First-principles data

At the r²SCAN+rVV10 level, the (10-11) surface of La2Rh3Bi in R-3m shows a work function of 2.50 eV.
According to r2SCAN meta-GGA, Nd2O2CN2 in P63/mmc, hexagonal has a density of 5.45 g/cm³ and an energy above competing phases of -68 meV/atom.